{"compound": "InAlPSb (11-20)", "space_group": "R3m", "system": "8.4 Å thick film", "method": "GGA-PBEsol", "surface energy [J/m²]": 0.39}
{"compound": "CoNiCdGe (1 1 0)", "space_group": "P4mm", "system": "4.0 Å thick film", "method": "LDA", "remark": "doubtful: it includes the strain energy of another functional's geometry", "surface energy [J/m²]": 1.51}
{"compound": "In2AlGaP4 (0 1 0)", "space_group": "Cm", "system": "8.1 Å thick film", "method": "GGA-PBE", "surface energy [J/m²]": 0.66}
{"compound": "B1 silver(I) chloride (0 0 1)", "system": "8.2 Å thick film", "method": "GGA-PBE", "remark": "doubtful: it includes the strain energy of another functional's geometry", "surface energy [J/m²]": 0.11}
{"compound": "Ge3C (11-20)", "space_group": "P-6m2", "system": "5.5 Å thick film", "method": "revPBE", "remark": "doubtful: it includes the strain energy of another functional's geometry", "surface energy [J/m²]": 0.06}
{"compound": "LiNb2O5 (0 1 0)", "space_group": "Pmmn", "system": "18.2 Å thick film", "method": "GGA-PBEsol", "surface energy [J/m²]": 0.83}
{"compound": "L10 NiFe (1 1 0)", "system": "7.0 Å thick film", "method": "GGA-PBEsol", "surface energy [J/m²]": 2.76}
{"compound": "indium monoselenide (0 1 0)", "space_group": "Pnnm", "system": "11.1 Å thick film", "method": "PET-MAD-S 1.6 (machine-learned potential)", "surface energy [J/m²]": 0.77}
{"compound": "MoP", "space_group": "P-6m2", "system": "(11-20) surface, 9.6 Å film", "method": "GGA-PBEsol", "remark": "doubtful: it includes the strain energy of another functional's geometry", "surface energy [J/m²]": 2.75}
{"compound": "Zn2SSe", "space_group": "R3m", "system": "(11-20) surface, 5.9 Å film", "method": "PET-OMat-S (machine-learned potential)", "surface energy [J/m²]": 0.37}
{"compound": "C54 titanium disilicide (0 0 1)", "system": "8.6 Å thick film", "method": "SevenNet-0 (machine-learned potential)", "surface energy [J/m²]": 1.22}
{"compound": "zinc monoarsenide (1 0 0)", "space_group": "Pbca", "system": "8.6 Å thick film", "method": "PBEsol+U", "remark": "doubtful: it includes the strain energy of another functional's geometry", "surface energy [J/m²]": 0.65}
{"compound": "ScAlN2", "space_group": "R-3m", "system": "(11-20) surface, 9.1 Å film", "method": "GGA-PBEsol", "surface energy [J/m²]": 2.81}
{"compound": "Si2CGe (11-20)", "space_group": "R3m", "system": "7.1 Å thick film", "method": "PET-OMat-S (machine-learned potential)", "surface energy [J/m²]": 1.09}
{"compound": "In5P4As (11-20)", "space_group": "R3m", "system": "6.4 Å thick film", "method": "LDA", "remark": "doubtful: it includes the strain energy of another functional's geometry", "surface energy [J/m²]": 0.79}
{"compound": "Mg2SnZn3S3Se3 (10-10)", "space_group": "P31m", "system": "12.1 Å thick film", "method": "r2SCAN+D3(BJ)-ATM", "remark": "doubtful: it includes the strain energy of another functional's geometry", "surface energy [J/m²]": 0.40}